DFT results

## [Mg(C4H3O6)(H2O)4]- in aqueous media, octahedral, singlet, ligand bound by 1 alcohol O and 1 alcohol OH, protonated at coordinated alcohol O; ligand, in any protonation state: L-tartrate
B3LYP-D4/C-PCM with no outer waters results
bond length from Mg to the ligand's alcohol O: 1.986 Å
bond length from Mg to the ligand's alcohol OH: 2.160 Å
shortest bond length from Mg to water: 2.085 Å
longest bond length from Mg to water: 2.115 Å